Computed values

monoclinic NbW<sub>2</sub>Mo<sub>8</sub> in C2/m, No. 12 by DFT-PBEsol → mean atomic volume 15.6 Å³/atom
tetragonal LaAu<sub>2</sub>Li<sub>2</sub> in I4/mmm, No. 139, -1.6% biaxial strain in the (001) plane by DFT-r2SCAN → average DOS within approximately ±0.2 eV of the Fermi level 0.459 states/eV per atom, E<sub>strained</sub> − E<sub>unstrained</sub> 3.096 meV per atom, mean in-plane stress σ<sub>∥</sub> (positive = tensile) -1.431 GPa
tetragonal YHfNi<sub>2</sub> in P4/mmm, No. 123 by WC → calculated E<sub>gap</sub> 0.00 eV
orthorhombic CO<sub>2</sub> in Pnma, No. 62 by MVS → directionally averaged hole effective mass (harmonic mean) 3.711 m_e
orthorhombic BiNiO<sub>3</sub> in Imma, No. 74 by DFT-PBEsol (remark: doubtful) → relative energy vs. the R-3c polymorph -1.92 meV per atom
monoclinic Mn<sub>2</sub>Hg<sub>2</sub>SeTe<sub>3</sub> in Cm, No. 8, on the lattice of Zn2Hg2SeTe3 by DFT-HSE06 → magnetization M 1.25 Bohr magnetons per atom
RuPtNi4 in C2/m by MACE-MPA-0 (machine-learned potential) → G<sub>Hill</sub> 98.01 GPa, Young's modulus (Voigt–Reuss–Hill average) 256.1 GPa, isotropic Poisson ratio (VRH) 0.306, isotropic aggregate V<sub>P</sub> 5.440 km s⁻¹, aggregate shear-wave velocity V<sub>S</sub> 2.874 km s⁻¹, Debye temperature from elastic constants 413.4 K
cubic Pd<sub>3</sub>Hf in Pm-3m, No. 221 by DFT-r2SCAN → theoretical density 13.12 g/cm^3, mean distance to the closest neighbouring atom 2.813 Å, a 3.979 Å, average distance from the Hf site to its 12 nearest neighbors 2.813 Å
rhombohedral Pb<sub>2</sub>CaB<sub>6</sub>O<sub>12</sub> in R-3, No. 148 by MACE-MPA-0 (machine-learned potential) → heat of formation -2.47 eV per atom
trigonal Ga<sub>3</sub>Al<sub>3</sub>P<sub>4</sub>Sb<sub>2</sub> in P3m1, No. 156 by DFT-r2SCAN → single-crystal elastic constant C33 156.6 GPa, single-crystal elastic constant C44 38.31 GPa, isotropic Poisson ratio (VRH) 0.246, Vickers hardness H<sub>V</sub> from an empirical formula 6.669 GPa, isotropic aggregate V<sub>P</sub> 5.774 km s⁻¹, aggregate shear-wave velocity V<sub>S</sub> 3.353 km s⁻¹
rhombohedral Ga<sub>5</sub>Al<sub>2</sub>As<sub>3</sub>Sb<sub>4</sub> in R3m, No. 160 by PET-OMat-S (machine-learned potential) → heat of formation -0.22 eV per atom
ordered Pb2CdTe0.5S0.5Se2 in C2, -1.6% (100) biaxial strain by DFT-PBEsol → mean atomic volume 26.4 Å³/atom
CaMn2Sb2 in P-3m1, +3% biaxial strain in the (0001) plane, other dimensions held by DFT (LDA) (remark: not the ground state) → calculated E<sub>gap</sub> 0.00 eV
cubic TiReCo<sub>4</sub> in F-43m, No. 216 by DFT (LDA) → average DOS within approximately ±0.2 eV of the Fermi level 1.875 states/eV per atom, electron spin polarization in an energy window around E<sub>F</sub> -11.66 %, maximum local spin moment 0.549 Bohr magnetons
monoclinic In<sub>3</sub>Ga<sub>4</sub>AlN<sub>8</sub> in Pm, No. 6 by B1WC → calculated E<sub>gap</sub> 1.81 eV
orthorhombic Mo<sub>3</sub>Ni<sub>5</sub> in Pmm2, No. 25 by DFT-r2SCAN → theoretical density 9.744 g/cm^3, mean distance to the closest neighbouring atom 2.516 Å, a 3.493 Å, b 5.272 Å, c 5.380 Å, average distance from the Ni site to its 12 nearest neighbors 2.583 Å